Q: What does r2SCAN give for the (001) surface of K2NaTlO3 (P21/c) (ending in O over 2 K)?
A: The surface energy is 0.51 J/m².

Q: What does r2SCAN+rVV10 give for the (110) face of maslovite (BiPtTe) (terminated by a half layer of Te, with BiPt2Te beneath)?
A: The surface energy is 0.81 J/m².

Q: What does r2SCAN give for a (011)-oriented Cu2TiS4 surface (Imma) (terminated by a half layer of Cu, with Cu and S beneath)?
A: The surface energy is 0.50 J/m².

Q: What does r2SCAN give for a (110)-oriented InGa7O12 surface (P-1) (terminated by 3 O, with InGa3O5 beneath)?
A: The surface energy is 0.61 J/m².

Q: What does r2SCAN give for a (100)-oriented BaMo3O10 surface (P2_1/c) (terminated by 2 O, with O beneath)?
A: The surface energy is 0.22 J/m².

Task: estimate the r2SCAN+rVV10 result for a (130)-oriented In2Te2S surface (Imm2) (In-terminated, with Te beneath).
Answer: surface energy 0.41 J/m²

Q: What does r2SCAN+U give for a (110)-oriented cubic perovskite SrMnO3 surface (terminated by a half layer of O, with SrMnO beneath)?
A: The surface energy is 1.37 J/m².

Q: What does r2SCAN give for a (101)-oriented BaCuTeF surface (P4/nmm) (Te-terminated, with CuF beneath)?
A: The surface energy is 0.41 J/m².

Q: What does r2SCAN give for a (101)-oriented CaAg2 surface (Imma) (terminated by 2 Ag, with Ca beneath)?
A: The surface energy is 0.95 J/m².

Q: What does r2SCAN+rVV10 give for a (103)-oriented Ba2Zn surface (I4/mmm) (Ba-terminated, with Zn beneath)?
A: The surface energy is 0.52 J/m².

Task: estimate the r2SCAN result for the (001) face of euclase (BeAlSiO4(OH)) (H-terminated, with O beneath).
Answer: surface energy 1.83 J/m²

Task: estimate the r2SCAN result for a (10-10)-oriented hexagonal Mn5Si3 surface (Si-terminated, with Mn beneath).
Answer: surface energy 2.07 J/m²